DFT results

wet-etch step in which aqueous OH⁻ breaks the Si-O bond of the SiO₂ cluster model Si(OH)F₂-OSiH₃, without additional explicit water molecules, etchant 1 mol L⁻¹, associative route by ωB97M-V/SMD//B3LYP-D4 (remark: this method missed its lab check; the change with temperature is unreliable; with so few waters the barrier may be far off) -> Gibbs energy barrier at 80 °C (largest rise from the reactants or any minimum reached first) 71.9 kJ/mol, log10 of the Eyring rate per bond in s⁻¹ (80 °C, 1 mol/L of etchant) 2.2
the aqueous cleavage of the Si-O bond of Si(OH)F2-OSi(OH)3 (a cluster model of SiO2) by HF with H3PO4, 3 further explicit waters, etchant at 1 mol/L, its parts already together, associative path by ωB97M-V/SMD//B3LYP-D4 (remark: this method missed its lab check; the change with temperature is unreliable) -> Gibbs energy barrier at 80 °C (largest rise from the reactants or any minimum reached first) 50.0 kJ/mol, log10 of the Eyring rate per bond in s⁻¹ (80 °C, 1 mol/L of preassociated etchant) 5.5, Gibbs energy barrier at 160 °C (largest rise from the reactants or any minimum reached first) 68.5 kJ/mol, log10 of the Eyring rate per bond in s⁻¹ (160 °C, 1 mol/L of preassociated etchant) 4.7